First-principles data

Q: What does r2SCAN+rVV10//rev-vdW-DF2 give for Al(CH3)2 on Al-terminated Al3Ta(110) with a preadsorbed CH3O density of 8.6 × 10¹⁴ cm⁻² (A = 1.4 nm²) (remark: the same calculation in rev-vdW-DF2 missed its lab check on clean surfaces; the surface itself rearranges; the layer rearranges into a higher form than its reference, and a lower one may exist; an adsorbed state may be short-lived; the layer has a lower arrangement that the search missed)?
A: The energy of formation from Al(s), CH4(g) and H2(g) is 1.15 eV.

Q: What does G0W0@ωB97X-D3(BJ)//ωB97X-D3(BJ) give for gaseous P(OH)(OiPr)2 (name: hydroxydiisopropoxyphosphine) (remark: not checked against measurements)?
A: The negative of the energy of occupied level 20 relative to vacuum, counted from the highest, degenerate levels grouped is 20.7 eV, the negative of the energy of occupied level 21 relative to vacuum, counted from the highest, degenerate levels grouped is 22.6 eV, the negative of the energy of occupied level 22 relative to vacuum, counted from the highest, degenerate levels grouped is 24.9 eV, the negative of the energy of occupied level 23 relative to vacuum, counted from the highest, degenerate levels grouped is 31.2 eV and the negative of the energy of occupied level 24 relative to vacuum, counted from the highest, degenerate levels grouped is 32.6 eV.

Task: estimate the transition-state theory with Eckart tunneling on r2SCAN-D4//ωB97X-D3(BJ) result for the gas-phase abstraction Ni(Me-amd)2 + H → Ni(CH3NC(CH2)NCH3)(Me-amd) + H2 (Me-amd: N,N'-dimethylacetamidinate) (remark: not checked against measurements).
Answer: log₁₀[k∞(100 °C)/(cm³ molec⁻¹ s⁻¹)] -10.4, log₁₀[k∞(200 °C)/(cm³ molec⁻¹ s⁻¹)] -10.4, log₁₀[k∞(300 °C)/(cm³ molec⁻¹ s⁻¹)] -10.4 and log₁₀[k∞(400 °C)/(cm³ molec⁻¹ s⁻¹)] -10.3

Q: What does PBEsol give for B_O in cubic indium oxide (relaxed off-site B, interstitial–vacancy-like configuration, defect charge +5)?
A: The 3rd shortest B–In distance, counting neighbors of B and of its unrelaxed position is 2.74 angstrom, the longitudinal spring constant between boron and its 3rd nearest indium atom among the neighbors of its relaxed and initial positions is 4.2 eV/Å², the boron–indium separation for the 4th closest In in the combined coordination environment of B and its unrelaxed site is 4.83 angstrom and the B–In stretching force constant for the 4th nearest In among the neighbors of B and of its initial site is 0.2 eV/Å².

Task: estimate the r2SCAN+rVV10 result for the reaction Ge-Ge + HCl → Ge-Cl + H-Ge of one molecule with one Ge-Ge bond in amorphous-phase GeSe (at one 2.58 Å bond picked for a low transition state, with the attacked Ge bonded to 3 Se and 1 Ge, and the leaving Ge to 1 Se and 2 Ge at angles of 93° and 97° to the bond, at the transition state) (remark: a learned potential made the glass; the attacked bond doesn't fully break).
Answer: imaginary vibrational frequency with the remaining glass atoms frozen 583 cm⁻¹, interatomic distance between the attacked and leaving germanium atoms 2.52 angstrom, Ge(attacked)–Cl(molecule) distance 3.12 angstrom, Cl(molecule)–H(transferred) distance 1.72 angstrom and r(leaving Ge···transferred H) 1.66 angstrom

Q: What does PBEsol on r2SCAN geometries give for one impact of a neutral 25 eV He atom on reconstructed adsorbate-free β-Si3N4(0001) (impacting along the normal, in-plane distances 1.78 Å from N (0.8 Å below the top) and 0.46 Å from Si (1.9 Å below the top), at 0 K, when the force on the projectile peaks) (remark: not checked against measurements; the pseudopotentials make the closest collision's repulsion too low; one trajectory, not a mean)?
A: The PE vs. resting slab + distant projectile is 16.24 eV.

Task: estimate the PBEsol result for diffusion of the pair of substitutional As and a vacancy on Si sites along the Σ3 (112)[1-10] symmetric tilt grain boundary in diamond-cubic Si (charge 0) (remark: not checked against measurements).
Answer: migration barrier along [1-10] 1.79 eV, migration barrier along [11-1] 1.79 eV, lowest-direction migration energy relative to bulk 0.82 eV and migration barrier in the easiest direction minus the bulk's, plus the segregation energy 0.16 eV

Task: estimate the PBEsol result for H diffusion along the Σ9 (221)[1-10] symmetric tilt grain boundary in fcc Cu (remark: the same calculation in r2SCAN missed its lab check).
Answer: diffusion activation energy along [1-10], including any defect formation 0.12 eV, diffusion activation energy along [11-4], including any defect formation 0.48 eV, minimum activation energy over directions, referenced to bulk diffusion -0.28 eV and ΔQ + E_seg for the direction of lowest activation energy, with ΔQ = Qgb − Q_bulk -0.46 eV